MS2 gives cubic HI3Na4 (space group Pm-3m) (remark: doubtful: the cell and its end members may not have kept one structure) an alloy formation enthalpy from the Fm-3m parent compounds NaI and NaH of 118.4 meV/atom.